rev-vdW-DF2 gives H in place of one Si atom 0.4 Å below the Si-terminated ZrSi2(021) surface (axes c < a < b, H sits at the side of the vacancy, whose formation is included) (remark: this method missed its lab check on pure metals) a substitution energy (H taken from gaseous ½ H2, Si returned to solid Si) of 0.63 eV and a segregation energy (from the like site 5.3 Å deep, negative if this site is favored) of -1.56 eV.